Calculated properties

According to r²SCAN, orthorhombic AlZn2Pt3Zr3 in Amm2 (remark: metallic, and in good metals electrons carry most of the heat) has a bulk over shear modulus of 2.86, a longitudinal sound speed of 4.71 km/s, a transverse sound speed of 2.30 km/s, a mean sound speed of 2.59 km/s, a Debye temperature of 296 K and a minimum lattice thermal conductivity of 0.77 W/(m K).

At the r²SCAN level, monoclinic VTa2C3 in C2/m (remark: metallic, and in good metals electrons carry most of the heat) shows a bulk over shear modulus of 1.35, a longitudinal sound speed of 7.06 km/s, a transverse sound speed of 4.31 km/s, a mean sound speed of 4.76 km/s, a Debye temperature of 647 K and a minimum lattice thermal conductivity of 1.8 W/(m K).

At the r²SCAN level, MnRuSi in Pnma (remark: metallic, and in good metals electrons carry most of the heat) shows a bulk over shear modulus of 2.23, a longitudinal sound speed of 5.90 km/s, a transverse sound speed of 3.12 km/s, a mean sound speed of 3.49 km/s, a Debye temperature of 431 K and a minimum lattice thermal conductivity of 1.2 W/(m K).

At the r²SCAN level, tetragonal LaSrS2F in P4/nmm shows a bulk over shear modulus of 4.73, a longitudinal sound speed of 4.22 km/s, a transverse sound speed of 1.71 km/s, a mean sound speed of 1.94 km/s, a Debye temperature of 199 K and a minimum lattice thermal conductivity of 0.51 W/(m K).

According to r²SCAN, monoclinic LaSO4Cl in P21/c has a bulk over shear modulus of 2.16, a longitudinal sound speed of 4.60 km/s, a transverse sound speed of 2.46 km/s, a mean sound speed of 2.75 km/s, a Debye temperature of 327 K and a minimum lattice thermal conductivity of 0.85 W/(m K).

According to r²SCAN, hexagonal Ga3Zr5Sc in P63/mcm (remark: metallic, and in good metals electrons carry most of the heat) has a bulk over shear modulus of 1.89, a longitudinal sound speed of 5.26 km/s, a transverse sound speed of 2.93 km/s, a mean sound speed of 3.26 km/s, a Debye temperature of 358 K and a minimum lattice thermal conductivity of 0.84 W/(m K).

At the r2SCAN+rVV10 level, monoclinic InS (indium(II) sulfide) in C2/m shows a bulk over shear modulus of 1.76, a longitudinal sound speed of 3.48 km/s, a transverse sound speed of 1.98 km/s, a mean sound speed of 2.20 km/s, a Debye temperature of 229 K and a minimum lattice thermal conductivity of 0.51 W/(m K).

At the r²SCAN level, orthorhombic Al4AuPtCa2 in Amm2 (remark: metallic, and in good metals electrons carry most of the heat) shows a bulk over shear modulus of 1.46, a longitudinal sound speed of 4.59 km/s, a transverse sound speed of 2.74 km/s, a mean sound speed of 3.04 km/s, a Debye temperature of 333 K and a minimum lattice thermal conductivity of 0.76 W/(m K).